Simulation summary

Task: estimate the DFT (r2SCAN) result for an O atom (bonded to 2 In and 1 Zn; 3.49 Å from the defect) at an O vacancy holding one H (charge -1; as H on metal; the missing O was bonded to 1 In and 3 Zn; nearest metals In at 1.6 Å, In at 1.8 Å, Zn at 2.0 Å, Zn at 3.6 Å and In at 3.9 Å) in melt-quenched amorphous InGaZnO$_{4}$ (quench rate 270 K/ps) (remark: not checked against measurements; a learned potential made the glass; metals trap two of the electrons, and in HSE06 such forms are almost never as stable as charge +1; includes a lasting rearrangement of the glass; without the cell's charged background, about 0.2 eV higher per unit of positive charge; with the core hole its sign may differ).
Answer: initial-state ΔBE(O 1s) vs. the O mean in the defect-free film 0.07 eV and initial-state O 1s core-level binding energy shift relative to the same atom in the defect-free structure -0.06 eV